Compound, Case, Functional, Remark, Result
H/Si0.5Ge0.5(100)-(2×1) at a coverage of one H on each dimer atom, "etch step Cl2(g) → Cl (on a further Ge) + Cl (on a further Si), with the surface's Ge-Si parted (the first reaction of Cl2 near the Si-Ge dimer bond of (*GeH)(*Si)2SiH), at a site with one Si that starts bonded to H at 1.49, Si at 2.35, Si at 2.36 and Ge at 2.46 Å, 1.22 nm² cell", HSE06-D3(BJ)//r2SCAN+rVV10, "its k-points omit Γ, so the gap may be too wide; one random arrangement of the alloy", "computed thin-slab bandgap (before the etch step, surface states included) 2.07 eV; HOMO level of the slab before the etch step (E_vac = 0) -5.24 eV; LUMO level of the slab before the etch step (E_vac = 0) -3.17 eV; computed thin-slab bandgap (transition state, surface states included) 1.27 eV; computed electronic gap of the thin slab model with surface-bound products, counting surface states 2.09 eV"
amorphous 2:1:3 indium-gallium-zinc oxide, "Ga atom (bonded to 4 O; 3.39 Å from the defect) at interstitial H (charge +1; as a hydroxyl; nearest metals Zn at 2.4 Å, In at 2.7 Å, In at 2.7 Å, Zn at 2.9 Å and Zn at 3.0 Å)", LAK on r2SCAN geometries, such values missed their lab check; a learned potential made the glass, ⁷¹Ga C_Q -9.9 MHz
hydroxylated (001) face of monoclinic-phase HfO2 bearing 7.6 bridging OH groups per square nanometer, "surface Hf atom (bonded to 6 O, and to C of the adsorbate; 1.1 Å below the adsorbate-free surface's top heavy atom) beside intact adsorbed CO, adsorbed at an areal density of 0.95/nm²", HSE06 ΔSCF on r2SCAN+rVV10 geometries, "its lab check passed, but had no case like this; less sure for a transition metal in a compound", Hf 4f7/2 core-level shift with respect to the substrate line 0.05 eV
"O-site vacancy near the SiO2 (nitrided)/SiC (4H, polar faces) interface", "0.6 Å into the amorphous SiO2 from interface 2, the C face, (000-1), of 4H-SiC against nitrided SiO2, total charge +1, reaction: among the atoms of Si-H-C, a step that breaks C-H and forms C-Si and O-H", r2SCAN + harmonic transition-state theory, one path at one site in one model; a more direct path may be much lower; only H's modes are counted; no tunnelling; not checked against measurements, hydrogen/deuterium rate ratio of the forward reaction at 125 °C 2.7; hydrogen/deuterium rate ratio of the forward reaction at 400 °C 2.0